## rhombohedral Hf2PdN (R-3m, #166)
PBEsol results
ρ(300 K): 32.2 μΩ cm